Simulation summary

At the r2SCAN+rVV10 with HSE06 band edges level, R-3m GeSb2Te4(0001) on Fm-3m MgO(100) shows a valence band lineup (film measured from the substrate) of 1.77 eV and a conduction band lineup (film measured from the substrate) of -4.69 eV.

At the r2SCAN+rVV10 with HSE06 band edges level, I4̄2d CuInS₂(101) with an I4₁/a SrZnF₄(101) overlayer shows a valence band lineup (film measured from the substrate) of -4.21 eV and a conduction band lineup (film measured from the substrate) of 2.26 eV.

At the r2SCAN+rVV10 level, P6₃/mmc Ti₂GaN(0001)/P3̄m1 ZrS₂(0001) shows a minimum distance across the interface d_min of 2.31 Å and an interfacial dipole energy of -0.468 eV.

At the r2SCAN+rVV10 with HSE06 band edges level, Fm3̄m LiI(111) with a P6₃/mmc MoSe₂(0001) overlayer, fit 2 shows a valence band lineup (film measured from the substrate) of 0.286 eV and a conduction band lineup (film measured from the substrate) of -3.28 eV.